Calculated properties

The Mg$_\text{Zr}$–Y$_\text{Zr}$ pair in monoclinic zirconia in P2$_{1}$/c (charge 0, spin 1/2, about C1 symmetry, nucleus: Zr with 7 O at 2.06 to 2.32 Å, 2.32 Å from the atom with the most spin) was studied in PBEsol on HSE06 geometries (remark: the sign means little, as η is near 1), where its e²qQ/h (⁹¹Zr) equals -34.6 MHz.
Within hybrid DFT (HSE06), the Al$_\text{Hf}$–Ta$_\text{Hf}$ pair in HZO in Pc (polar orthorhombic phase, Hf and Zr in alternate (001) planes, charge -1, spin 1/2, about C1 symmetry, nucleus: Zr with 7 O at 2.02 to 2.31 Å, 3.43 Å from the atom with the most spin) (remark: not checked against measurements) is found to have an e²qQ/h (⁹¹Zr) of -26.2 MHz and an EFG asymmetry parameter η of 0.62.